First-principles data

Formula & Symmetry & Case & Functional & Remark & Substitution energy E_sub [eV] \\
\hline
cesium peroxide & #71 & Cl-for-O substitution, substitution level 1/16 & PW91 & doubtful: it includes the strain energy of another functional's geometry & -0.77 \\